transition-state theory on rev-vdW-DF2//r2SCAN+rVV10 gives tetrakis(ethylmethylamido)hafnium adsorbed on a full inhibitor layer of butylphosphonic acid (bound by BuPO3H2 + OH* → PC4H10O3* + H2O; 3.4 per nm²), less one molecule per cell, on amorphous SiO2 with 4.1 OH per nm² (1.45 nm² cell, gas at 10 Pa) (remark: not checked against measurements; one patch of a glass that a learned potential made; the slab has a lower form; with estimated vibrations) a log10 θeq of the intact molecule at 250 °C, neglecting reactions of -8.5.